When one N atom on free-standing monolayer 1H-WS2 with two S vacancies, one in each face and as close as they can be is calculated with RPBE-D3(0) on r2SCAN+rVV10 geometries (remark: barely checked against measurements), the binding energy (at its deepest site, against the free atom, positive if bound) is 6.20 eV, the energy relative to ½ N2 (at its deepest site) is -1.17 eV and the energy relative to an adatom on the pristine sheet (at its deepest site) is -4.96 eV.

When the Ti-B pair (Ti on Ru's site and interstitial B) in Ru (space group P63/mmc) (96-site supercell, 3.57 Å apart, sharing 2 host neighbours, B beside 6 Ru) is calculated with r2SCAN (remark: not checked against measurements), the binding energy (positive if they attract) is 0.093 eV.

When the Zr_Cu–Cl_Cu defect pair in Cu (space group #225) (supercell, N_sites = 108) is calculated with RPBE on rescaled r2SCAN geometries (remark: the same calculation in r2SCAN missed its lab check on indium's pairs in Cu and Ag), the binding energy (of the most stable configuration found, positive if they attract) is 0.306 eV.

We ran PBEsol on rescaled r2SCAN geometries on the In_Ag–Mn_Ag defect pair in Ag (space group #225) (supercell, N_sites = 108) (remark: the same calculation in r2SCAN missed its lab check on indium's pairs in Cu and Ag) and found that its binding energy (of the most stable configuration found, positive if they attract) is 0.001 eV.

We ran r2SCAN on the As_Si–F_Si pair (with F off-center) in NiSi (space group #62) (MnP-type structure, 96-site supercell, pair separation 2.76 Å (ideal site separation 3.16 Å), 2 shared host neighbours, F coordinated by 3 Ni) (remark: not checked against measurements; may include binding to the vacancy beside F; the interaction reaches far, so further shells and periodic images may matter) and found that its binding energy (positive if they attract) is 0.159 eV.

When a pair of substitutional copper (replacing molybdenum) and interstitial boron atoms in Mo (space group #229) (supercell: 108 sites, separation: 1.87 Å, shared host neighbors: none, Mo neighbors of B: 5) is calculated with PBEsol on rescaled r2SCAN geometries (remark: not checked against measurements; the interaction reaches far, so further shells and periodic images may matter), the binding energy (positive if they attract) is 1.049 eV.

When individual Sc atom on a free-standing 1H-WSe2 membrane with a defect cut from its upper face by removing one W and three Se atoms bonded to it is calculated with rev-vdW-DF2 on r2SCAN+rVV10 geometries (remark: the same calculation in r2SCAN+rVV10 missed its lab check), the binding energy (at its deepest site, against the free atom, positive if bound) is 6.21 eV, the energy relative to the free atom (at the transition state for passing through) is -5.72 eV, the energy relative to an adatom on the pristine sheet (at its deepest site) is -4.72 eV and the energy relative to an adatom on the pristine sheet (at the transition state for passing through) is -4.24 eV.

We ran rev-vdW-DF2 on r2SCAN+rVV10 geometries on one Zr adatom on free-standing monolayer 1T-PtSe2 with one Pt vacancy (remark: the same calculation in r2SCAN+rVV10 missed its lab check; may not be converged; the atom pulls one of the sheet's from its place; a much deeper state that heals the lattice may be missing) and found that its binding energy (at its deepest site, against the free atom, positive if bound) is 11.82 eV and its energy relative to an adatom on the pristine sheet (at its deepest site) is -7.76 eV.

We ran RPBE on r2SCAN+rVV10 geometries on one Mg atom on a free-standing 1H-WSe2 monolayer with an Se tetravacancy, two adjacent sites vacant in both the top and bottom faces (remark: the same calculation in r2SCAN+rVV10 missed its lab check) and found that its binding energy (at its deepest site, against the free atom, positive if bound) is 1.24 eV, its energy relative to the free atom (at the transition state for passing through) is 0.49 eV, its energy relative to an adatom on the pristine sheet (at its deepest site) is -1.29 eV and its energy relative to an adatom on the pristine sheet (at the transition state for passing through) is 0.43 eV.

When the Si-O pair (Si on Cu's site and interstitial O) in CuAl2 (space group I4/mcm) (θ phase structure, 96-site supercell) is calculated with PBEsol on rescaled r2SCAN geometries (remark: not checked against measurements; the lone Si has another site of nearly the same energy), the binding energy (of the most stable configuration found, positive if they attract) is -0.001 eV.

When one gallium atom on free-standing monolayer 1H-TaS2 with oxygen in place of one sulfur of the upper face is calculated with r2SCAN+rVV10 on rev-vdW-DF2 geometries (remark: this method missed its lab check; noisy, as this method makes the sheet falsely magnetic), the binding energy (at its deepest site, against the free atom, positive if bound) is 3.28 eV, the energy relative to the free atom (at the transition state for passing through) is 1.18 eV, the energy relative to an adatom on the pristine sheet (at its deepest site) is -0.22 eV and the energy relative to an adatom on the pristine sheet (at the transition state for passing through) is 4.24 eV.

When one Ti adatom on freestanding perfect h-BN monolayer with the in-plane lattice expanded by 6% biaxially is calculated with RPBE on r2SCAN+rVV10 geometries (remark: the same calculation in r2SCAN+rVV10 missed its lab check), the binding energy (at its deepest site, against the free atom, positive if bound) is 0.71 eV and the energy relative to the free atom (at the transition state for passing through) is 2.44 eV.

When the Ti-O pair (Ti on Nb's site and interstitial O) in Nb (space group Im-3m) (108-site supercell, 1.95 Å apart, sharing 4 host neighbours, O beside 5 Nb) is calculated with PBEsol on rescaled r2SCAN geometries (remark: not checked against measurements), the binding energy (positive if they attract) is 0.541 eV.

When one Ta adatom on freestanding perfect h-BN monolayer with the in-plane lattice expanded by 4% biaxially is calculated with HSE06+rVV10 on r2SCAN+rVV10 geometries (remark: the same calculation in r2SCAN+rVV10 missed its lab check), the binding energy (at its deepest site, against the free atom, positive if bound) is 1.03 eV and the energy relative to the free atom (at the transition state for passing through) is 1.98 eV.

We ran rev-vdW-DF2 on r2SCAN+rVV10 geometries on one Ta atom on free-standing monolayer 1H-MoS2 with two S vacancies, one in each face and as close as they can be, at 4% biaxial tension (remark: the same calculation in r2SCAN+rVV10 missed its lab check) and found that its binding energy (at its deepest site, against the free atom, positive if bound) is 7.29 eV, its energy relative to the free atom (at the transition state for passing through) is -5.48 eV, its energy relative to an adatom on the pristine sheet (at its deepest site) is -3.61 eV and its energy relative to an adatom on the pristine sheet (at the transition state for passing through) is -1.79 eV.

We ran PBEsol on rescaled r2SCAN geometries on a pair of substitutional manganese (replacing cobalt) and interstitial oxygen atoms in Co (space group #225) (separated by 1.94 Å, 4 host atoms adjacent to both, 5 Co around O, 108-site supercell) (remark: not checked against measurements; the functionals find different magnetic states) and found that its binding energy (positive if they attract) is 0.300 eV.